Calculated properties

amorphous SiO2 surface at a coverage of 4.1 OH per nm², C atom (in C12H34N4Zr; bonded to 2 H, N and C; one of 4 alike) of reacted Zr(NEtMe)4 (turned into C12H34N4Zr (with H2 from the slab, on O)), coverage 0.69 per nm² by r2SCAN+rVV10 (remark: one small patch, and a learned potential made the glass; the surface is metastable, as it has a lower form; other products may be lower) -> bond distance R(C–H) 1.10 Å, bond distance R(C–N) 1.46 Å, r(C-C) 1.53 Å, height z (z = 0 at the top heavy atom of the adsorbate-free surface) 1.1 Å
0.25 ML O(hcp)/Ru(0001)-(2×2), C atom (in C7H9; bonded to H and 2 C, and to Ru of the surface; C-C 1.46 Å, C-surface Ru 2.15 Å) of the adsorbed product of the step Ru(EtCp)2 → Ru(EtCp)* + EtCp*, coverage 0.99 per nm² by r2SCAN+rVV10 (remark: the product may have lower forms) -> bond distance R(C–H) 1.08 Å, height z (z = 0 at the top heavy atom of the adsorbate-free surface) 1.1 Å
Mo(110), with half a layer of O in threefold hollows (2×1), C atom (bonded to H, C and S; one of 2 alike) of intact adsorbed thiophene, coverage 0.89 per nm² by r2SCAN+rVV10 -> bond distance R(C–H) 1.08 Å, r(C-C) 1.36 Å, bond distance R(C–S) 1.73 Å, height z (z = 0 at the top heavy atom of the adsorbate-free surface) 2.0 Å
hydroxylated α-Al2O3(0001) surface with 15.3 bridging OH groups per nm², C atom (in C2H6In; bonded to 3 H and In; one of 2 alike) of the adsorbed product of the step O-H* + InMe3 → O-InMe2* + CH4, coverage 0.73 per nm² by r2SCAN+rVV10 (remark: the product may have lower forms) -> bond distance R(C–H) 1.09 Å, bond distance R(C–In) 2.20 Å, height z (z = 0 at the top heavy atom of the adsorbate-free surface) 2.9 Å